Simulation summary

monoclinic Hg3SeS [#11]; r2SCAN+rVV10; computed minimum direct band gap 0.93 eV; computed SOC-corrected band gap 0.79 eV
tetragonal MgMn2O4 [#88]; r2SCAN+U shifted to the HSE06 gap; static refractive index n(0) 2.07; high-frequency relative permittivity 4.29; index of refraction n for 589 nm light 2.17; optical birefringence (λ → ∞) 0.219; optical birefringence at 589 nm 0.257; reciprocal dispersive power 11
orthorhombic Ba5As2PO [#36]; r2SCAN+rVV10; computed minimum direct band gap 0.55 eV
rhombohedral Tl3TaSe3S [#160]; r2SCAN+rVV10; E(VB) − E(VB−1) 0.24 eV
tetragonal CaAtF [#129]; r2SCAN+rVV10 shifted to the HSE06 gap; refractive index at 589 nm (E ⊥ c) 2.18; refractive index along the c axis at 589 nm 2.03
Ca2PdAl6 [P-3m1]; r2SCAN; imaginary dielectric function ε_2 (interband only) at 0.5 eV 64; imaginary dielectric function ε_2 (interband only) at 0.75 eV 49; imaginary dielectric function ε_2 (interband only) at 1 eV 49; imaginary dielectric function ε_2 (interband only) at 1.25 eV 42; imaginary dielectric function ε_2 (interband only) at 1.5 eV 33; imaginary dielectric function ε_2 (interband only) at 2 eV 17
monoclinic Na3Li3CrBr8 [#12]; r2SCAN+U+rVV10; valence-band effective DOS at room temperature 7e+19 per cm³; energy separation to the next valence band of the same spin 1.21 eV; energy offset to the valence-band maximum of the other spin channel 1.91 eV
BaPdAuGaSn [P4/nmm]; r2SCAN; avg. Bader charge (Ba) 1.31 e; avg. Bader charge (Pd) -0.72 e; avg. Bader charge (Au) -1.07 e; avg. Bader charge (Ga) 0.30 e; avg. Bader charge (Sn) 0.17 e
C11H15N3O5 [P21]; r2SCAN+rVV10; number of 2p electrons per nitrogen atom in filled states 3.1; centre of gravity of the occupied N 2p states with respect to the top of the valence band -3.79 eV
monoclinic La(SH)S [#11]; r2SCAN; effective mass of electrons 2.30 m0
monoclinic Na3Mn2PuSe6 [#12]; r2SCAN; centre of gravity of the occupied Se 4p states with respect to the Fermi energy -2.53 eV
tetragonal Cs3IrCl7 [#127]; r2SCAN+rVV10; avg. Bader charge (Cs) 0.88 e; avg. Bader charge (Ir) 1.27 e; avg. Bader charge (Cl) -0.56 e
triclinic Ta2Nb4Mo [#2]; r2SCAN; principal EFG component V_zz at the Ta site -3.44 ×10²¹ V/m²; η_Q(Ta) 0.79; modulus of the tantalum nuclear quadrupole coupling e²Qq/h 263 MHz; highest-frequency Ta NQR line 52.7 MHz; principal EFG component V_zz at the Mo site 1.68 ×10²¹ V/m²; η_Q(Mo) 0.92
tetragonal NpO3 [#140]; r2SCAN; formation energy per atom -2.97 eV/atom
trigonal La2AgAuGe2 [#156]; r2SCAN; number of 5d electrons per gold atom in filled states 9.5; centre of gravity of the occupied Au 5d states with respect to the Fermi energy -5.44 eV; number of 4s electrons per germanium atom in filled states 1.4; centre of gravity of the occupied Ge 4s states with respect to the Fermi energy -8.79 eV; number of 4p electrons per germanium atom in filled states 3.2; centre of gravity of the occupied Ge 4p states with respect to the Fermi energy -2.48 eV
rhombohedral Y3Ni7B2 [#166]; r2SCAN; shortest Ni–B bond length 2.03 Å; shortest Ni–Ni bond length 2.50 Å; shortest Y–Ni bond length 2.90 Å